Computed values

When an In atom (with a share of the trapped electrons; neighbours O at 2.09, 2.11 and 2.14 Å; nearest metal In at 2.76 Å; 1.99 Å from the defect) at an O vacancy with one H 3.4 Å away (charge -1; as H on metal; the missing O was bonded to 3 In and 1 Ga; the metals nearest to the vacant site are In at 1.5 Å, In at 2.0 Å, Ga at 2.2 Å, In at 3.3 Å and Ga at 3.6 Å) in amorphous In-Ga-O with In:Ga = 1:1 is calculated with r2SCAN (remark: such values missed their lab check, which had only other elements; a learned potential made the glass; metals trap two of the electrons, and in HSE06 such forms are almost never as stable as charge +1; the sign means little, as η is near 1), the C_Q (e²qQ/h) of ¹¹⁵In is 129 MHz and the asymmetry parameter of the nuclear quadrupole interaction is 0.95.
We ran r2SCAN on an In atom (bonded to 6 O at 2.10 to 2.30 Å) in amorphous In-Ga-Zn-O (In:Ga:Zn = 2:1:3) (quenched sample no. 3, free of defects) (remark: such values missed their lab check, which had only other elements; a learned potential made the glass) and found that its C_Q (e²qQ/h) of ¹¹⁵In is -141 MHz and its asymmetry parameter of the nuclear quadrupole interaction is 0.53.
When an In atom (bonded to 5 O at 2.07 to 2.39 Å) in amorphous In-Ga-Zn-O (In:Ga:Zn = 1:2:1) (quenched sample no. 6, free of defects) is calculated with HSE06 on r2SCAN geometries (remark: such values missed their lab check, which had only other elements; a learned potential made the glass), the C_Q (e²qQ/h) of ¹¹⁵In is 194 MHz.
When an In atom (bonded to 5 O and 1 H; to 6 O without the defect; 2.07 Å from the defect) at an O vacancy holding one H (charge +1; as H on metal; the missing O was bonded to 4 In; nearest metals In at 2.0 Å, In at 2.2 Å, In at 2.4 Å, In at 2.6 Å and In at 3.3 Å) in amorphous In-Ga-O with In:Ga = 3:1 is calculated with r2SCAN (remark: such values missed their lab check, which had only other elements; a learned potential made the glass), the C_Q (e²qQ/h) of ¹¹⁵In is 176 MHz and the asymmetry parameter of the nuclear quadrupole interaction is 0.23.
When an In atom (bonded to 5 O; 2.57 Å from the defect) at interstitial H (charge -1; as a hydroxyl; nearest metals In at 2.6 Å, Zn at 2.6 Å, Zn at 2.6 Å, In at 2.7 Å and In at 2.8 Å) in amorphous In-Ga-Zn-O (In:Ga:Zn = 2:1:2) is calculated with LAK on r2SCAN geometries (remark: such values missed their lab check, which had only other elements; a learned potential made the glass; it may ionize in a larger cell; metals trap two of the electrons, and in HSE06 such forms are almost never as stable as charge +1), the C_Q (e²qQ/h) of ¹¹⁵In is 49 MHz.
We ran r2SCAN on an In atom (bonded to 6 O; 2.53 Å from the defect) at interstitial H (charge -1; as a hydroxyl; nearest metals Ga at 2.4 Å, In at 2.5 Å, In at 2.8 Å, In at 3.0 Å and In at 3.6 Å) in amorphous In-Ga-Zn-O (In:Ga:Zn = 3:2:1) (remark: such values missed their lab check, which had only other elements; a learned potential made the glass; it may ionize in a larger cell; metals trap two of the electrons, and in HSE06 such forms are almost never as stable as charge +1) and found that its C_Q (e²qQ/h) of ¹¹⁵In is 121 MHz and its asymmetry parameter of the nuclear quadrupole interaction is 0.44.
We ran HSE06 on r2SCAN geometries on an In atom (bonded to 5 O at 2.01 to 2.30 Å) in amorphous In-Zn-O with In:Zn = 2:1 (quenched sample no. 4, free of defects) (remark: such values missed their lab check, which had only other elements; a learned potential made the glass) and found that its C_Q (e²qQ/h) of ¹¹⁵In is -325 MHz.
When an In atom (neighbours O at 2.07, 2.08, 2.12, 2.19 and 2.28 Å; nearest metal In at 3.18 Å; 2.79 Å from the defect) at interstitial H (charge +1; as a hydroxyl; nearest metals In at 2.4 Å, In at 2.6 Å, Zn at 2.8 Å, In at 2.8 Å and In at 2.8 Å) in amorphous In-Zn-O with In:Zn = 5:1 is calculated with LAK on r2SCAN geometries (remark: such values missed their lab check, which had only other elements; a learned potential made the glass; the sign means little, as η is near 1), the C_Q (e²qQ/h) of ¹¹⁵In is 127 MHz and the asymmetry parameter of the nuclear quadrupole interaction is 0.98.